Computed values

formula & space group & functional & calculated bandgap [eV] \\
\hline
trigonal BaCu$_{2}$SiTe$_{4}$ & #152 & DFT-HSE06 & 1.52 \\